single W adatom at a triangular-microfacet step edge (B step) on the (0001) face of Zr by DFT (PBEsol) (remark: the same calculation in r2SCAN+rVV10 missed its lab check on metal adatoms; one such structure, met by chance) => adsorption energy from the free atom, once it has entered or rearranged the surface -8.444 eV
TS geometry for migration of atomic oxygen into the Al3Ta(110) surface terminated by Al, oxygen coverage 1.4 nm⁻², connecting the most favorable sites at most 2.15 Å and 2.15–5 Å beneath the surface by rev-vdW-DF2 => height of O above the clean surface's top atoms -1.03 Å, distance from O to the nearest Al 1.85 Å, distance from O to the nearest Ta 2.07 Å, Bader charge of O -1.73 e
gas-phase reaction MoCp2 + SiF(OH)(OSiH3)2 → MoH(OSiF(OSiH3)2)Cp2, second reactant: a molecular model of a silanol beside a fluoride; surface modeled: silica by ωB97M-V//ωB97X-D3(BJ) (remark: not checked against measurements) => activation enthalpy at 298 K (from separated reactants, triplet path) 68.3 kJ/mol
interstitial oxygen near the interface between amorphous HfO2 and the underlying amorphous InGaZnO4, host a-InGaZnO4, depth from interface 2: 4.5 Å, bonded neighbors: 2 O at q = +2, 1 In and 2 Zn at q = -2 by TASK (remark: one site in one model; a metastable level in HSE06; the glass itself may hold the carrier; its depth differs with its charge; the same calculation in HSE06 missed its lab check) => transition level above valence band of amorphous InGaZnO4 (0/-1) 0.77 eV
saddle point of the gas-phase AlH(CH3)2 + CH3CH(CH3)OH → Al(CH3CH(CH3)O)(CH3)2 + H2 protolysis step, singlet-state reaction by ωB97X-D3(BJ) => Al-H distance (breaking bond) 1.81 Å, Al-H Mayer bond order (breaking bond) 0.51, H-O distance (breaking bond) 1.23 Å, H-O Mayer bond order (breaking bond) 0.38, Al-O distance (forming bond) 1.87 Å, Al-O Mayer bond order (forming bond) 0.66
(0001) face of beta-Si3N4 carrying 6.0 NH2 sites and 6.0 NH sites per nm², band of the antisymmetric N-H stretch of NH2 bonded to Hf (the higher in wavenumber of 2 such; one mode per cell) at the reacting site before the step N-HfCl(NH2)2* + NH3 → N-Hf(NH2)3* + HCl (earlier: HfCl4 binds at N-H and loses Cl as HCl, then NH3 replaces the grafted group's Cl with NH2, releasing HCl (twice)), simulation cell of 1.5 nm² by DFT (PBEsol) (remark: not checked against measurements) => infrared intensity (per cell, field normal to the surface) 1.8 km/mol
HCOOH on the (0001) surface of ruthenium precovered with 5.9 oxygen atoms per nm², A = 1.02 nm² by r2SCAN+rVV10//rev-vdW-DF2 (remark: the same calculation in rev-vdW-DF2 missed its lab check on clean surfaces) => adsorption energy (negative if bound) -1.21 eV, change in adsorption energy from the clean surface (positive if weaker) -0.19 eV
the aqueous cleavage of the Al-N bond of Al(OH)F(H2O)-NHAl(OH)2(H2O) (a cluster model of AlN) by H3PO4, 3 further explicit waters, etchant at 1 mol/L, a path on which the metal first binds the new group by r2SCAN-D4/SMD//B3LYP-D4 (remark: this method missed its lab check; rough, as its top isn't a saddle; the metal has fewer neighbors than in many solids, so may react far more easily than its film; the metal may hold too few waters; ωB97M-V's barriers on metals are below measured ones; forms with a further bridge, which can be much lower, were left out) => Gibbs energy barrier at 25 °C (largest rise from the reactants or any minimum reached first) 60.5 kJ/mol, log10 of the Eyring rate per bond in s⁻¹ (25 °C, 1 mol/L of etchant) 2.2
unpassivated Ta(110) surface, reaction F* + SiF3* → SiF4 (ligand's removal by a reducing agent's fragment; following SiF4 → SiF3* + F*; the grafted Si is bonded to three Ta of the surface), surface supercell of 1.23 nm² by rev-vdW-DF2//r2SCAN+rVV10 (remark: not checked against measurements; its electronic state is in doubt) => activation barrier 0.93 eV
w-AlN(0001) capacitor (Pt(111) electrodes, shorted, V = 0), 8 cation planes thick, fcc Pt strained to fit the film, abrupt single-domain model, with 1/3 H added for each outermost cation at its top interface, polarized away from the top interface by HSE06 band edges on the r2SCAN+rVV10 line-up (remark: this method missed its lab check; an electrode reconstructed) => electron barrier (interface that the polarization points away from) 3.45 eV, electron barrier (interface that the polarization points toward) 3.58 eV, hole barrier (interface that the polarization points away from) 2.23 eV, hole barrier (interface that the polarization points toward) 2.09 eV
Ru(CO)5* → Ru(CO)4* + CO* on Al-terminated RuAl(100) with 5.0 C2H5 nm⁻² preadsorbed, A = 1.61 nm² by harmonic transition-state theory on optB88-vdW//rev-vdW-DF2 (remark: the same calculation in rev-vdW-DF2 missed its lab check on clean surfaces' barriers; may be too fast, as any rise to the separated fragments isn't counted) => log10 of the forward rate constant in s⁻¹ (200 °C) 0.3, log10 of the forward rate constant in s⁻¹ (300 °C) 2.5, log10 of the forward rate constant in s⁻¹ (400 °C) 4.1, log10 of the reaction probability per collision from the gas (300 °C, if the layer doesn't block it) -11.9
rutile SnO2 (space group P42/mnm, no. 136), defect pair of Zn substituting for Sn and Nb substituting for Sn (ZnSn–NbSn), charge +1, spin 1, about C1 symmetry, nucleus: Nb with 6 O at 1.83 to 2.10 Å, part of the defect, 4.89 Å from the atom with the most spin by r2SCAN on HSE06 geometries (remark: transition-metal guests' couplings missed their lab check; in a test radical the isotropic part was over 25% off the all-electron value) => isotropic ⁹³Nb hyperfine coupling a -0.43 MHz, axial ⁹³Nb hyperfine coupling b (A∥ = a + 2b) 0.10 MHz
free-standing ZrO2 slab (parent phase: polar orthorhombic Pca21, orientation: (101), cation layers: 8), c as the polar axis, 3 O removed from each side per 37 Å² cell, 2 F added for every O removed by r2SCAN+rVV10 (remark: not checked against measurements; includes the effect of the field from its faces' net charge; the bare film is only metastable; it may have no barrier to the lower form; only metastable) => energy change from the bare film (per O replaced by 2 F, taking up HF and giving off H2O, negative if favorable) -2.349 eV
MoBr4(ads) on Si-terminated t-MoSi2(112) (H precoverage = 7.3 nm⁻²), A = 1.24 nm² by rev-vdW-DF2 (remark: this method missed its lab check on clean surfaces; the surface itself rearranges; the layer rearranges into a higher form than its reference, and a lower one may exist; it may split as it lands) => change in adsorption energy from the clean surface (positive if weaker) 1.12 eV
zb-GaN:Mg,W with Mg on 12.5% and W on 4.17% of cation sites, zero external stress, random alloy modelled by one Ga40Mg6W2N48 SQS by DFT-LDA (remark: not checked against measurements) => lattice constant a 4.497 Å
Ga3AlP4 (space group P-43m, no. 215), Ni substituting for Ga (NiGa), ordered alloy, at the chemical-potential limit that minimizes the defect formation energy, μ_Ni = -0.66 eV and μ_Ga = -0.74 eV referenced to the elements by r2SCAN with HSE06 band edges (remark: not converged with the cell's size; not checked against measurements) => formation energy with Fermi level at valence band top (charge +1) 1.92 eV
hydroxylated monoclinic HfO2(-111), with 2.3 terminal OH and 2.3 bridging OH per nm², one impact of a neutral 50 eV Ar atom, incident along the normal, aimed at a point 0.1 Å from the highest Hf atom, on a line that passes 1.78 Å from O 0.7 Å below the top and 0.10 Å from Hf 1.7 Å below the top, slab at 0 K, at the moment of the greatest force on the projectile by r2SCAN meta-GGA (remark: not checked against measurements; the pseudopotentials make the closest collision's repulsion too high; one trajectory, not a mean) => potential energy (relative to the slab at rest and the projectile far away) 40.70 eV
perovskite BaTiO3/BaSnO3 (001) superlattice, 1 and 1 cation planes in turn, stress-free, space group Amm2, pseudocubic axes a ≤ b, single domain at 0 K and fixed strain by DFT-LDA (remark: the same calculation in r2SCAN+rVV10 missed its lab check) => permittivity between fields of ±1 MV/cm (normal to the layers) 27.8, polarization induced by 1 MV/cm (normal to the layers) 2.37 μC/cm², energy density stored at 1 MV/cm (normal to the layers) 1.19 J/cm³
(101) face of α-cristobalite (SiO2) bearing 4.9 single silanols (≡Si–OH) per square nanometre, reaction O-H* + BCl3 + MeNH2 → O-BCl2* + MeNH2·HCl (first ligand exchange), simulation cell of area 1.63 nm² by r2SCAN+rVV10 => change in the cell's outward dipole (after the step, with any gaseous product gone, from the surface before the step) 0.06 e Å
supported Au_5 cluster on bare RuO2(110), lowest-energy 3D or upright configuration by DFT (PBEsol) (remark: the slab's magnetism may be an artefact) => shortest Au-Au distance within the cluster 2.63 Å, shortest distance to a surface O atom 2.09 Å, net Bader charge on the cluster 0.77 e, net Hirshfeld spin moment on the cluster 0.0 μB, adhesion energy against the free cluster frozen in this shape (positive if bound) 5.89 eV
second transition state in the aqueous oxidation of the Si-Si bond of Si(SiH3)F2-SiH3 (a cluster model of silicon) by H2O2, 2 further explicit waters, etchant at 1 mol/L, multistep oxidation; at this point: Si-O forms, Si-Si breaks, O-O breaks and 2 H transfers by ωB97M-V/SMD//B3LYP-D4 => Si-Si Wiberg bond order (bond to the leaving group) 0.79, intrinsic atomic orbital charge on the central Si 1.25 e, intrinsic atomic orbital charge on the leaving Si 0.23 e
single gallium adatom on the fluorine-terminated (111) surface of silicon (one fluorine atom per top-layer atom) by transition-state theory on r2SCAN+rVV10 (remark: this method missed its lab check on barriers; may depend on the cell and k-mesh; an idealized termination; only a scale, as the barrier is under 3 kT) => rate per path of hopping in the easiest direction (250 °C) 1.3e+11 s⁻¹, rate per path of hopping in the easiest direction (400 °C) 2.3e+11 s⁻¹
shorted FeCAP made of (001)-oriented Pca21 Hf0.5Zr0.5O2 and Mo(110) electrodes, 8 cation planes thick, ordered alloy, bcc Mo strained to fit the film, abrupt single-domain model, polarization counted from cubic fluorite, with V in place of all the outermost cations and 1/2 O added for each outermost cation at its top interface, polarized toward the top interface by r2SCAN+rVV10 (remark: not checked against measurements; sensitive to spin) => electric displacement field in the film's middle 61.6 μC/cm²
H abstraction step Mo((CH3)3CN)2Cl2* → Mo(CH3C(CH2)(CH3)N)((CH3)3CN)Cl2* + H* on molybdenum(110) at an Si precoverage of 11.4 nm⁻², A = 1.75 nm² by harmonic transition-state theory on optB88-vdW//rev-vdW-DF2 (remark: the same calculation in rev-vdW-DF2 missed its lab check on clean surfaces' barriers; the surface itself rearranges; an adsorbed state may be short-lived; may be too fast, as any rise to the separated fragments isn't counted) => log10 of the forward rate constant in s⁻¹ (200 °C) -5.8, log10 of the forward rate constant in s⁻¹ (300 °C) -2.6, log10 of the forward rate constant in s⁻¹ (400 °C) -0.4